With r²SCAN+D3(BJ), we obtain for monoclinic Hf2GeS4Se2 in Cm an avg. NN distance at the Ge site (6 neighbors) of 2.549 Å.
Calculations on monoclinic Ge6S2SeTe3 in C2/m with r2SCAN meta-GGA yield an avg. NN distance at the Ge site (6 neighbors) of 2.865 Å.
With HSE06 hybrid DFT, we obtain for monoclinic CsRbThGeS4 in P2/m an avg. NN distance at the Ge site (6 neighbors) of 2.828 Å.
With r²SCAN+D3(BJ), we obtain for monoclinic ordered GeS1.25Se0.75 in Pm an avg. NN distance at the Ge site (6 neighbors) of 2.459 Å.
With DFT (PBEsol), we obtain for Ge5S4Se in C2/m an avg. NN distance at the Ge site (6 neighbors) of 2.693 Å.
With r2SCAN meta-GGA, we obtain for monoclinic Ge2BiSbSe5 in Cm an avg. NN distance at the Ge site (6 neighbors) of 2.905 Å.